First-principles data

transition-state theory on rev-vdW-DF2//r2SCAN+rVV10 run on hydroxylated (101) surface of α-cristobalite SiO2 with 4.9 single silanol groups nm⁻², etch step (*O)3Si(OH) + HBr(g) → (*O)3SiBr + H2O(g) (HBr replacing OH), 1.63 nm² cell (remark: r2SCAN+rVV10 missed its lab check on barriers) finished: log10 of the rate of passing over the activation barrier in s⁻¹ per available site, gas reactant at 1 Torr, 25 °C = -11.4, log10 of the rate of passing over the activation barrier in s⁻¹ per available site, gas reactant at 1 Torr, 250 °C = -5.5, log10 of the rate of passing over the activation barrier in s⁻¹ per available site, gas reactant at 1 Torr, 600 °C = -2.3, log10 of the first-order rate constant in s⁻¹ for reaction of the adsorbed reactant at 25 °C = -6.6, log10 of the first-order rate constant in s⁻¹ for reaction of the adsorbed reactant at 250 °C = 1.7, log10 of the first-order rate constant in s⁻¹ for reaction of the adsorbed reactant at 600 °C = 6.1
r2SCAN meta-GGA run on a-InGaZnO4 obtained at a quenching rate of 3 K ps⁻¹, Zn atom (neighbours O at 1.93, 1.95 and 2.03 Å; H at 1.65 Å; nearest metal Zn at 2.54 Å; 1.65 Å from the defect) at an O vacancy holding two H (charge 0; as two H on metals; the missing O was bonded to 1 In, 1 Ga and 1 Zn; nearest metals Zn at 2.1 Å, In at 2.1 Å, Zn at 2.7 Å, Ga at 3.0 Å and Ga at 3.1 Å) (remark: such values missed their lab check; a learned potential made the glass) finished: nuclear quadrupole coupling constant C_Q of ⁶⁷Zn = -14.0 MHz, η (EFG) = 0.68
RPBE//rev-vdW-DF2 run on bond scission of adsorbed CH2NH that gives CH2N* and H* on ruthenium (10-11) finished: barrier height from the adsorbed reactant to the transition state = 1.17 eV, transition-state energy referenced to the vapor-phase reactant = -0.29 eV
r2SCAN meta-GGA run on Si, Te at a substitutional site (TeSi), charge +2 finished: on-site IFC of Te (isotropic) = 9.7 eV/Å²
r2SCAN on HSE06 geometries run on monoclinic HfO2 (space group P21/c), Ru on Hf's site, charge -1, spin 1/2, about C1 symmetry, nucleus: O with 1 Ru at 2.00 Å and 2 Hf at 2.04 to 2.06 Å, 2.0 Å from the atom with the most spin finished: ¹⁷O CQ = -3.55 MHz, Voronoi spin population of the atom = 0.023 electrons
RPBE//rev-vdW-DF2 run on CH3C(CH3)N adsorbed on Mo(321) (remark: the same calculation in rev-vdW-DF2 missed its lab check) finished: formation energy relative to CH4(g), NH3(g) and H2(g) = 2.28 eV
harmonic transition-state theory on optB88-vdW//rev-vdW-DF2 run on the reaction Zn(C2H5)* + RhF6* → Zn(C2H5)F* + RhF5* on Rh(111) (remark: the same calculation in rev-vdW-DF2 missed its lab check on barriers; the saddle is only one stage's, and another may be higher; DFT didn't follow the whole path) finished: log10(kf/s⁻¹) at 200 °C, per site at unit coverages = 13.0, log10(kf/s⁻¹) at 300 °C, per site at unit coverages = 13.1, log10(kf/s⁻¹) at 400 °C, per site at unit coverages = 13.1
r2SCAN on r2SCAN+rVV10 geometries run on Ir(111) surface with a 1/4 ML (2×2) oxygen overlayer in fcc hollow sites, Si atom (in C4H12NSi; bonded to N and 2 C, and to O of the surface) of reacted SiMe3(NMe2) (split into C4H12NSi (on Ir and O) and CH3 (on O)), coverage 0.98 per nm² (remark: other products may be lower) finished: net Bader charge of the silicon atom in the ground state = 2.93 e, q_Bader(Si) with the core hole (hole charge included) = 2.40 e, adsorbate Bader electron gain in the core-hole state (overstates charge transfer) = 0.51